First-principles data

[HSE06] an O vacancy near the interface of orthorhombic Hf0.5Zr0.5O2(100) on amorphous SiO2, 4.6 Å into the amorphous SiO2 from interface 2, at a site bonded to 2 Si (remark: one site in one model; a metastable level; not converged with the cell's size; this method missed its lab check; includes rebonding): vertical level above valence band of orthorhombic Hf0.5Zr0.5O2 (charge +1 to +2) = 0.40 eV, E_rel (q: +1 → +2, after the vertical transition) = 3.23 eV, mass-weighted structural difference between the equilibrium geometries in charge states +2 and +1 = 10.9 amu^½ Å